When an O atom (neighbours Ga at 1.92 Å (which has 6 O), Ga at 1.97 Å (5 O), In at 2.06 Å (5 O); 2.52 Å from the defect) at an O vacancy (charge 0; the missing O was bonded to 2 In and 1 Ga; nearest metals Ga at 1.5 Å, In at 1.9 Å, In at 2.4 Å, In at 3.2 Å and Ga at 3.3 Å) in amorphous InGaO_x (In/Ga = 2/1) (broadening = 1 eV, energy calibrated to expt. ZnO peak) is calculated with r2SCAN with a full core hole (remark: such values missed their lab check; a learned potential made the glass), the rising-edge energy at 0.25 Mb in the O K-edge absorption spectrum is 531.93 eV, the absorption-weighted mean photon energy ⟨E⟩ at the O K edge from 528 to 548 eV is 538.86 eV, the photon energy of the 1st of 3 absorption maxima at the oxygen K edge is 534.5 eV, the O K-edge absorption peak energy (2nd of 3 peaks) is 538.2 eV and the energy position of peak 3 of 3 in the O K-edge absorption spectrum is 542.0 eV.

When an O atom (neighbours Zn at 1.94 Å (which has 4 O), Ga at 1.95 Å (5 O), In at 2.15 Å (6 O), In at 2.24 Å (6 O)) in amorphous InGaZnO4 (cooled at 270 K/ps) (defect-free, quenched sample 3, 1 eV broadening, energy scale calibrated to ZnO's measured peak) is calculated with r2SCAN with half a core hole (remark: such values missed their lab check; a learned potential made the glass), the rising-edge energy at 0.25 Mb in the O K-edge absorption spectrum is 531.99 eV, the absorption-weighted mean photon energy ⟨E⟩ at the O K edge from 528 to 548 eV is 538.72 eV, the photon energy of the 1st of 3 absorption maxima at the oxygen K edge is 533.9 eV, the O K-edge absorption peak energy (2nd of 3 peaks) is 536.3 eV and the energy position of peak 3 of 3 in the O K-edge absorption spectrum is 540.0 eV.

When an O atom (neighbours Zn at 2.12 Å (which has 4 O), In at 2.12 Å (6 O), In at 2.19 Å (6 O), In at 2.30 Å (6 O)) in amorphous InZnO_x (In/Zn = 2/1) (quenched sample no. 6, free of defects, convolved with a 1 eV broadening function, energies calibrated on the observed peak of ZnO) is calculated with r2SCAN with half a core hole (remark: such values missed their lab check; a learned potential made the glass), the rising-edge energy at 0.25 Mb in the O K-edge absorption spectrum is 531.48 eV, the absorption-weighted mean photon energy ⟨E⟩ at the O K edge from 528 to 548 eV is 538.25 eV, the photon energy of the 1st of 3 absorption maxima at the oxygen K edge is 533.3 eV, the O K-edge absorption peak energy (2nd of 3 peaks) is 537.2 eV and the energy position of peak 3 of 3 in the O K-edge absorption spectrum is 540.2 eV.

We ran r2SCAN with half a core hole on an O atom (neighbours Ga at 1.87 Å (which has 4 O), Zn at 1.93 Å (4 O), Zn at 2.00 Å (5 O), In at 2.38 Å (5 O)) in a-In–Ga–Zn–O with cation ratio In:Ga:Zn = 2:3:1 (quenched sample no. 4, free of defects, convolved with a 1 eV broadening function, energies calibrated on the observed peak of ZnO) (remark: such values missed their lab check; a learned potential made the glass) and found that its rising-edge energy at 0.25 Mb in the O K-edge absorption spectrum is 532.55 eV, its absorption-weighted mean photon energy ⟨E⟩ at the O K edge from 528 to 548 eV is 538.96 eV, its photon energy of the 1st of 2 absorption maxima at the oxygen K edge is 536.3 eV and its O K-edge absorption peak energy (2nd of 2 peaks) is 545.4 eV.

We ran r2SCAN with a full core hole on an O atom (neighbours Ga at 1.86 Å (which has 5 O), Ga at 1.89 Å (5 O), In at 2.23 Å (6 O), In at 2.29 Å (6 O)) in a-In–Ga–Zn–O with cation ratio In:Ga:Zn = 4:1:1 (quenched sample no. 1, free of defects, convolved with a 1 eV broadening function, energies calibrated on the observed peak of ZnO) (remark: such values missed their lab check; a learned potential made the glass) and found that its rising-edge energy at 0.25 Mb in the O K-edge absorption spectrum is 532.98 eV, its absorption-weighted mean photon energy ⟨E⟩ at the O K edge from 528 to 548 eV is 538.81 eV, its photon energy of the 1st of 2 absorption maxima at the oxygen K edge is 535.0 eV and its O K-edge absorption peak energy (2nd of 2 peaks) is 538.9 eV.

We ran LAK with a full core hole on r2SCAN geometries on an O atom (neighbours Zn at 1.98 Å (which has 4 O), Zn at 2.07 Å (4 O), In at 2.14 Å (6 O), In at 2.24 Å (5 O)) in a-In–Ga–Zn–O with cation ratio In:Ga:Zn = 1:1:2 (quenched sample no. 6, free of defects, convolved with a 1 eV broadening function, energies calibrated on the observed peak of ZnO) (remark: such values missed their lab check; a learned potential made the glass) and found that its rising-edge energy at 0.25 Mb in the O K-edge absorption spectrum is 531.57 eV, its absorption-weighted mean photon energy ⟨E⟩ at the O K edge from 528 to 548 eV is 538.25 eV, its photon energy of the 1st of 4 absorption maxima at the oxygen K edge is 533.7 eV, its O K-edge absorption peak energy (2nd of 4 peaks) is 536.3 eV, its energy position of peak 3 of 4 in the O K-edge absorption spectrum is 544.3 eV and its photon energy of the 4th of 4 absorption maxima at the oxygen K edge is 547.1 eV.

When an O atom (of a hydroxyl; neighbours Ga at 1.91 Å (which has 4 O), Zn at 2.23 Å (5 O), In at 2.30 Å (6 O); H at 1.012 Å; 1.01 Å from the defect) at interstitial H (charge +1; as a hydroxyl; nearest metals Ga at 2.2 Å, Zn at 2.4 Å, Zn at 2.6 Å, Ga at 2.9 Å and In at 2.9 Å) in a-In–Ga–Zn–O with cation ratio In:Ga:Zn = 2:1:3 (broadening = 1 eV, energy calibrated to expt. ZnO peak) is calculated with r2SCAN with a full core hole (remark: such values missed their lab check; a learned potential made the glass), the rising-edge energy at 0.25 Mb in the O K-edge absorption spectrum is 533.56 eV, the absorption-weighted mean photon energy ⟨E⟩ at the O K edge from 528 to 548 eV is 539.51 eV, the photon energy of the 1st of 3 absorption maxima at the oxygen K edge is 536.6 eV, the O K-edge absorption peak energy (2nd of 3 peaks) is 539.2 eV and the energy position of peak 3 of 3 in the O K-edge absorption spectrum is 545.6 eV.

When an O atom (neighbours Zn at 1.94 Å (which has 3 O), Zn at 2.01 Å (4 O), Zn at 2.02 Å (4 O), Zn at 2.15 Å (4 O); 1.52 Å from the defect) at an O vacancy (charge +2; the missing O was bonded to 4 Zn; nearest metals Zn at 1.8 Å, Zn at 1.9 Å, Zn at 2.0 Å, Zn at 2.1 Å and Zn at 3.0 Å) in amorphous InZnO_x (In/Zn = 1/3) (broadening = 1 eV, energy calibrated to expt. ZnO peak) is calculated with LAK with a full core hole on r2SCAN geometries (remark: such values missed their lab check; a learned potential made the glass), the rising-edge energy at 0.25 Mb in the O K-edge absorption spectrum is 531.64 eV, the absorption-weighted mean photon energy ⟨E⟩ at the O K edge from 528 to 548 eV is 538.36 eV, the photon energy of the 1st of 3 absorption maxima at the oxygen K edge is 533.3 eV, the O K-edge absorption peak energy (2nd of 3 peaks) is 536.1 eV and the energy position of peak 3 of 3 in the O K-edge absorption spectrum is 543.2 eV.

We ran r2SCAN with a full core hole on an O atom (neighbours Ga at 1.87 Å (which has 4 O), Zn at 1.95 Å (4 O), Zn at 2.01 Å (4 O), Zn at 2.05 Å (4 O)) in amorphous GaZnO_x (Ga/Zn = 1/2) (quenched sample no. 1, free of defects, convolved with a 1 eV broadening function, energies calibrated on the observed peak of ZnO) (remark: such values missed their lab check; a learned potential made the glass) and found that its rising-edge energy at 0.25 Mb in the O K-edge absorption spectrum is 532.90 eV, its absorption-weighted mean photon energy ⟨E⟩ at the O K edge from 528 to 548 eV is 538.57 eV, its photon energy of the 1st of 2 absorption maxima at the oxygen K edge is 537.5 eV and its O K-edge absorption peak energy (2nd of 2 peaks) is 542.1 eV.

When an O atom (neighbours Ga at 1.82 Å (which has 4 O), Zn at 2.01 Å (4 O), In at 2.28 Å (5 O), In at 2.46 Å (6 O); 3.28 Å from the defect) at an O vacancy (charge +2; the missing O was bonded to 3 In; nearest metals In at 2.3 Å, In at 2.4 Å, In at 2.5 Å, Zn at 3.2 Å and In at 3.4 Å) in amorphous In-Ga-Zn oxide (In:Ga:Zn = 2:1:2) (1 eV broadening, energy scale calibrated to ZnO's measured peak) is calculated with r2SCAN with a full core hole (remark: such values missed their lab check; a learned potential made the glass; includes a lasting rearrangement of the glass), the rising-edge energy at 0.25 Mb in the O K-edge absorption spectrum is 532.04 eV, the absorption-weighted mean photon energy ⟨E⟩ at the O K edge from 528 to 548 eV is 538.30 eV, the photon energy of the 1st of 2 absorption maxima at the oxygen K edge is 534.6 eV and the O K-edge absorption peak energy (2nd of 2 peaks) is 538.7 eV.

When an O atom (neighbours Zn at 2.01 Å (which has 5 O), In at 2.11 Å (5 O), In at 2.17 Å (6 O), In at 2.26 Å (6 O)) in a-In–Ga–Zn–O with cation ratio In:Ga:Zn = 3:2:1 (quenched sample no. 6, free of defects, convolved with a 1 eV broadening function, energies calibrated on the observed peak of ZnO) is calculated with LAK with a full core hole on r2SCAN geometries (remark: such values missed their lab check; a learned potential made the glass), the rising-edge energy at 0.25 Mb in the O K-edge absorption spectrum is 531.46 eV, the absorption-weighted mean photon energy ⟨E⟩ at the O K edge from 528 to 548 eV is 538.57 eV, the photon energy of the 1st of 4 absorption maxima at the oxygen K edge is 533.1 eV, the O K-edge absorption peak energy (2nd of 4 peaks) is 535.1 eV, the energy position of peak 3 of 4 in the O K-edge absorption spectrum is 537.9 eV and the photon energy of the 4th of 4 absorption maxima at the oxygen K edge is 544.4 eV.

When an O atom (neighbours In at 2.07 Å (which has 5 O), In at 2.10 Å (6 O), In at 2.17 Å (6 O), In at 2.38 Å (6 O)) in amorphous InZnO_x (In/Zn = 5/1) (quenched sample no. 4, free of defects, convolved with a 1 eV broadening function, energies calibrated on the observed peak of ZnO) is calculated with r2SCAN with a full core hole (remark: such values missed their lab check; a learned potential made the glass), the rising-edge energy at 0.25 Mb in the O K-edge absorption spectrum is 531.59 eV, the absorption-weighted mean photon energy ⟨E⟩ at the O K edge from 528 to 548 eV is 538.47 eV, the photon energy of the 1st of 3 absorption maxima at the oxygen K edge is 533.2 eV, the O K-edge absorption peak energy (2nd of 3 peaks) is 535.8 eV and the energy position of peak 3 of 3 in the O K-edge absorption spectrum is 539.4 eV.

When an O atom (neighbours Ga at 1.86 Å (which has 4 O), Zn at 1.92 Å (4 O), In at 2.09 Å (6 O)) in a-In–Ga–Zn–O with cation ratio In:Ga:Zn = 1:1:4 (quenched sample no. 5, free of defects, convolved with a 1 eV broadening function, energies calibrated on the observed peak of ZnO) is calculated with LAK with a full core hole on r2SCAN geometries (remark: such values missed their lab check; a learned potential made the glass), the rising-edge energy at 0.25 Mb in the O K-edge absorption spectrum is 532.16 eV, the absorption-weighted mean photon energy ⟨E⟩ at the O K edge from 528 to 548 eV is 538.37 eV, the photon energy of the 1st of 2 absorption maxima at the oxygen K edge is 534.3 eV and the O K-edge absorption peak energy (2nd of 2 peaks) is 537.1 eV.

We ran r2SCAN with half a core hole on an O atom (neighbours In at 2.05 Å (which has 5 O), In at 2.07 Å (6 O), In at 2.08 Å (5 O)) in amorphous In-Ga-Zn oxide (In:Ga:Zn = 5:1:6) (defect-free, quenched sample 5, 1 eV broadening, energy scale calibrated to ZnO's measured peak) (remark: such values missed their lab check; a learned potential made the glass) and found that its rising-edge energy at 0.25 Mb in the O K-edge absorption spectrum is 531.19 eV, its absorption-weighted mean photon energy ⟨E⟩ at the O K edge from 528 to 548 eV is 538.53 eV, its photon energy of the 1st of 4 absorption maxima at the oxygen K edge is 533.5 eV, its O K-edge absorption peak energy (2nd of 4 peaks) is 534.7 eV, its energy position of peak 3 of 4 in the O K-edge absorption spectrum is 537.3 eV and its photon energy of the 4th of 4 absorption maxima at the oxygen K edge is 539.9 eV.

We ran r2SCAN with a full core hole on an O atom (neighbours Ga at 1.91 Å (which has 4 O), Ga at 1.93 Å (4 O), Ga at 2.00 Å (4 O); 2.1 Å from the defect) at an O vacancy (charge +2; the missing O was bonded to 3 Ga; nearest metals Ga at 1.9 Å, Ga at 2.8 Å, Ga at 2.9 Å, Ga at 3.1 Å and Ga at 3.6 Å) in amorphous Ga-Zn oxide (Ga:Zn = 5:1) (1 eV broadening, energy scale calibrated to ZnO's measured peak) (remark: such values missed their lab check; a learned potential made the glass; includes a lasting rearrangement of the glass) and found that its rising-edge energy at 0.25 Mb in the O K-edge absorption spectrum is 532.53 eV, its absorption-weighted mean photon energy ⟨E⟩ at the O K edge from 528 to 548 eV is 538.46 eV, its photon energy of the 1st of 2 absorption maxima at the oxygen K edge is 533.7 eV and its O K-edge absorption peak energy (2nd of 2 peaks) is 542.0 eV.

When an O atom (neighbours Ga at 1.83 Å (which has 4 O), Ga at 1.86 Å (4 O), Zn at 1.91 Å (4 O)) in amorphous GaZnO_x (Ga/Zn = 1/1) (quenched sample no. 7, free of defects, convolved with a 1 eV broadening function, energies calibrated on the observed peak of ZnO) is calculated with LAK with a full core hole on r2SCAN geometries (remark: such values missed their lab check; a learned potential made the glass), the rising-edge energy at 0.25 Mb in the O K-edge absorption spectrum is 532.86 eV, the absorption-weighted mean photon energy ⟨E⟩ at the O K edge from 528 to 548 eV is 538.83 eV, the photon energy of the 1st of 2 absorption maxima at the oxygen K edge is 534.9 eV and the O K-edge absorption peak energy (2nd of 2 peaks) is 546.4 eV.

When the mean spectrum of 8 random O atoms in amorphous In-Ga-Zn oxide (In:Ga:Zn = 5:1:3) (defect-free, quenched sample 5, 1 eV broadening, energy scale calibrated to ZnO's measured peak) is calculated with LAK with a full core hole on r2SCAN geometries (remark: such values missed their lab check; a learned potential made the glass), the rising-edge energy at 0.25 Mb in the O K-edge absorption spectrum is 531.70 eV, the absorption-weighted mean photon energy ⟨E⟩ at the O K edge from 528 to 548 eV is 538.46 eV and the position of the only O K-edge absorption peak is 534.6 eV.

We ran r2SCAN with half a core hole on an O atom (of a hydroxyl; neighbours In at 2.22 Å (which has 6 O), In at 2.24 Å (7 O), In at 2.35 Å (6 O); H at 0.984 Å; 0.98 Å from the defect) at interstitial H (charge +1; as a hydroxyl; nearest metals Ga at 2.4 Å, In at 2.6 Å, In at 2.7 Å, In at 2.9 Å and Ga at 3.1 Å) in amorphous In-Ga oxide (In:Ga = 1:2) (1 eV broadening, energy scale calibrated to ZnO's measured peak) (remark: such values missed their lab check; a learned potential made the glass) and found that its rising-edge energy at 0.25 Mb in the O K-edge absorption spectrum is 533.12 eV, its absorption-weighted mean photon energy ⟨E⟩ at the O K edge from 528 to 548 eV is 540.10 eV, its photon energy of the 1st of 3 absorption maxima at the oxygen K edge is 534.5 eV, its O K-edge absorption peak energy (2nd of 3 peaks) is 539.5 eV and its energy position of peak 3 of 3 in the O K-edge absorption spectrum is 545.2 eV.

We ran r2SCAN with half a core hole on an O atom (of a hydroxyl; neighbours In at 2.12 Å (which has 5 O), In at 2.14 Å (5 O); H at 0.981 Å; 0.98 Å from the defect) at interstitial H (charge +1; as a hydroxyl; nearest metals In at 2.6 Å, In at 2.7 Å, In at 2.7 Å, Zn at 2.9 Å and Ga at 3.0 Å) in a-In–Ga–Zn–O with cation ratio In:Ga:Zn = 3:1:2 (broadening = 1 eV, energy calibrated to expt. ZnO peak) (remark: such values missed their lab check; a learned potential made the glass; the structure isn't a minimum in HSE06) and found that its rising-edge energy at 0.25 Mb in the O K-edge absorption spectrum is 533.16 eV, its absorption-weighted mean photon energy ⟨E⟩ at the O K edge from 528 to 548 eV is 539.90 eV, its photon energy of the 1st of 3 absorption maxima at the oxygen K edge is 534.7 eV, its O K-edge absorption peak energy (2nd of 3 peaks) is 539.1 eV and its energy position of peak 3 of 3 in the O K-edge absorption spectrum is 547.3 eV.

When an O atom (neighbours Ga at 1.90 Å (which has 4 O), Ga at 1.91 Å (5 O), In at 2.18 Å (5 O)) in amorphous In-Ga-Zn oxide (In:Ga:Zn = 1:4:1) (defect-free, quenched sample 5, 1 eV broadening, energy scale calibrated to ZnO's measured peak) is calculated with LAK with a full core hole on r2SCAN geometries (remark: such values missed their lab check; a learned potential made the glass), the rising-edge energy at 0.25 Mb in the O K-edge absorption spectrum is 532.22 eV, the absorption-weighted mean photon energy ⟨E⟩ at the O K edge from 528 to 548 eV is 538.52 eV, the photon energy of the 1st of 3 absorption maxima at the oxygen K edge is 534.4 eV, the O K-edge absorption peak energy (2nd of 3 peaks) is 540.7 eV and the energy position of peak 3 of 3 in the O K-edge absorption spectrum is 544.9 eV.

We ran r2SCAN with a full core hole on an O atom (neighbours Ga at 1.86 Å (which has 4 O), Ga at 1.90 Å (5 O), Ga at 2.04 Å (5 O); 3.81 Å from the defect) at an O vacancy (charge 0; the missing O was bonded to 3 Ga; nearest metals Ga at 1.4 Å, Ga at 1.6 Å, Ga at 2.3 Å, Zn at 3.2 Å and Ga at 3.3 Å) in amorphous GaZnO_x (Ga/Zn = 2/1) (broadening = 1 eV, energy calibrated to expt. ZnO peak) (remark: such values missed their lab check; a learned potential made the glass) and found that its rising-edge energy at 0.25 Mb in the O K-edge absorption spectrum is 532.45 eV, its absorption-weighted mean photon energy ⟨E⟩ at the O K edge from 528 to 548 eV is 538.73 eV, its photon energy of the 1st of 3 absorption maxima at the oxygen K edge is 534.8 eV, its O K-edge absorption peak energy (2nd of 3 peaks) is 540.8 eV and its energy position of peak 3 of 3 in the O K-edge absorption spectrum is 545.7 eV.

We ran r2SCAN with a full core hole on an O atom (neighbours Ga at 1.83 Å (which has 4 O), Ga at 2.01 Å (5 O), In at 2.24 Å (5 O); 3.27 Å from the defect) at an O vacancy (charge 0; the missing O was bonded to 2 In and 2 Ga; nearest metals In at 2.0 Å, In at 2.0 Å, Ga at 2.1 Å, Ga at 2.5 Å and Ga at 3.1 Å) in amorphous InGaO_x (In/Ga = 1/5) (broadening = 1 eV, energy calibrated to expt. ZnO peak) (remark: such values missed their lab check; a learned potential made the glass) and found that its rising-edge energy at 0.25 Mb in the O K-edge absorption spectrum is 531.72 eV, its absorption-weighted mean photon energy ⟨E⟩ at the O K edge from 528 to 548 eV is 538.51 eV, its photon energy of the 1st of 2 absorption maxima at the oxygen K edge is 534.2 eV and its O K-edge absorption peak energy (2nd of 2 peaks) is 540.5 eV.

When an O atom (neighbours Zn at 1.93 Å (which has 4 O), Zn at 1.96 Å (4 O), In at 2.16 Å (6 O), Zn at 2.28 Å (5 O); 3.98 Å from the defect) at an O vacancy (charge 0; the missing O was bonded to 1 In and 3 Zn; nearest metals Zn at 1.5 Å, Zn at 1.7 Å, Zn at 1.8 Å, In at 2.8 Å and In at 2.9 Å) in amorphous In-Zn oxide (In:Zn = 1:2) (1 eV broadening, energy scale calibrated to ZnO's measured peak) is calculated with r2SCAN with a full core hole (remark: such values missed their lab check; a learned potential made the glass), the rising-edge energy at 0.25 Mb in the O K-edge absorption spectrum is 531.85 eV, the absorption-weighted mean photon energy ⟨E⟩ at the O K edge from 528 to 548 eV is 538.41 eV and the position of the only O K-edge absorption peak is 534.6 eV.

When an O atom (neighbours Ga at 1.82 Å (which has 4 O), Ga at 1.95 Å (5 O), Ga at 1.98 Å (5 O)) in a-In–Ga–Zn–O with cation ratio In:Ga:Zn = 1:2:1 (quenched sample no. 8, free of defects, convolved with a 1 eV broadening function, energies calibrated on the observed peak of ZnO) is calculated with r2SCAN with half a core hole (remark: such values missed their lab check; a learned potential made the glass), the rising-edge energy at 0.25 Mb in the O K-edge absorption spectrum is 532.73 eV, the absorption-weighted mean photon energy ⟨E⟩ at the O K edge from 528 to 548 eV is 539.29 eV, the photon energy of the 1st of 3 absorption maxima at the oxygen K edge is 535.2 eV, the O K-edge absorption peak energy (2nd of 3 peaks) is 538.5 eV and the energy position of peak 3 of 3 in the O K-edge absorption spectrum is 540.8 eV.

We ran r2SCAN with a full core hole on an O atom (neighbours Ga at 1.88 Å (which has 4 O), In at 2.17 Å (5 O), In at 2.19 Å (6 O), In at 2.29 Å (6 O)) in amorphous In-Ga oxide (In:Ga = 3:1) (defect-free, quenched sample 5, 1 eV broadening, energy scale calibrated to ZnO's measured peak) (remark: such values missed their lab check; a learned potential made the glass) and found that its rising-edge energy at 0.25 Mb in the O K-edge absorption spectrum is 532.45 eV, its absorption-weighted mean photon energy ⟨E⟩ at the O K edge from 528 to 548 eV is 538.42 eV, its photon energy of the 1st of 3 absorption maxima at the oxygen K edge is 534.4 eV, its O K-edge absorption peak energy (2nd of 3 peaks) is 537.8 eV and its energy position of peak 3 of 3 in the O K-edge absorption spectrum is 540.5 eV.

When an O atom (neighbours Zn at 1.93 Å (which has 4 O), Zn at 1.96 Å (4 O), Zn at 1.99 Å (4 O), Zn at 2.28 Å (4 O)) in amorphous InZnO_x (In/Zn = 1/5) (quenched sample no. 4, free of defects, convolved with a 1 eV broadening function, energies calibrated on the observed peak of ZnO) is calculated with r2SCAN with half a core hole (remark: such values missed their lab check; a learned potential made the glass), the rising-edge energy at 0.25 Mb in the O K-edge absorption spectrum is 531.52 eV, the absorption-weighted mean photon energy ⟨E⟩ at the O K edge from 528 to 548 eV is 538.91 eV, the photon energy of the 1st of 3 absorption maxima at the oxygen K edge is 534.1 eV, the O K-edge absorption peak energy (2nd of 3 peaks) is 537.8 eV and the energy position of peak 3 of 3 in the O K-edge absorption spectrum is 540.3 eV.